Computed values

Formula & Symmetry & Case & Functional & Remark & Result \\
\hline
Zr2Ru3PdSi3 & Amm2, orthorhombic & (010) surface, 16.3 Å thick film & r2SCAN+D3(BJ) & - & work function 3.73 eV \\
chalcopyrite CuGaS2 & - & substitutional I impurity at the S site (I(S)), substitution level 1/16 & DFT-r2SCAN & - & substitution energy 2.74 eV \\
RuCoCu2Al6 & P3m1, trigonal & neutral interstitial H atom (H(i)), 30-atom simulation cell & DFT-r2SCAN & - & largest shift of a host atom 0.135 Å \\
Na2LiBa3SbBi2 & Amm2 & - & WC & - & hole mass (harmonic mean over directions) 0.158 m_e; energy of mixing from Na3Ba3SbBi2 and Li3Ba3SbBi2 in the P-62m structure -1.424 meV/atom \\
Ag6SnSb & P4/mmm, tetragonal & substitutional In impurity at the Sn site (In(Sn)), substitution level 1/4 & BEEF-vdW & - & density of states within about 0.4 eV of the Fermi level 0.291 states/eV per atom \\
Mg3CdS2Se2 & Cmm2, orthorhombic & neutral Se vacancy (V(Se)), 32-atom supercell, elemental reference states & DFT (LDA) & doubtful: it includes the strain energy of another functional's geometry & formation energy 3.64 eV \\
MgZrAuAg & F-43m, cubic & neutral Ag on the Mg site (Ag(Mg)), 32-atom simulation cell & DFT-r2SCAN & - & density of states within about 0.4 eV of the Fermi level 0.483 states/eV per atom \\
Ba5TaN4F2 & Amm2, orthorhombic & neutral Ba vacancy (V(Ba)) (4-fold site), 36-atom supercell, elemental reference states & DFT-r2SCAN & - & formation energy 0.85 eV \\